At the MEAM (force field) level, Li7Mg (space group P-6m2) (+2.4% biaxial strain in the (0001) plane, other dimensions held) shows an E_strain of 2.579 meV atom⁻¹ and an average in-plane stress (σ_xx + σ_yy)/2 (tensile > 0) of 0.784 GPa. At the rev-vdW-DF2 level, SnTe4Ti (space group P-3m1) (at 6 GPa) shows a unit cell dimension a of 3.805 angstrom, a c of 12.43 angstrom, a density of 7.216 g/cm³, a nearest-neighbor distance averaged over all atoms of 2.824 angstrom, a minimum first-shell distance around Te of 2.746 angstrom and a first-shell Te bond distance (max.) of 2.902 angstrom. According to GW (G₀W₀@LDA), rhombohedral barium titanate has a calculated band gap of 4.34 eV. In the lab, BaTiO3 (P4mm) shows a band gap of 3.15 eV. According to LDA, niobium disulfide (space group P-3m1) has an atomic volume of 17.7 Å3/atom.